Calculated properties

r2SCAN+rVV10 predicts that (tert-butylimido)tris(dimethylamido)tantalum adsorbed on OH-terminated amorphous SiO$_{2}$ (4.1 OH nm⁻²) (1.45 nm² surface unit cell) (remark: one patch of a glass that a learned potential made; the slab has a lower form) has a shortest distance from the molecule's N to the surface's H of 1.63 Å, a percentage elongation of the most stretched Ta-N bond of the adsorbate of 3 % and an adsorbate net charge from Bader analysis of 0.14 e.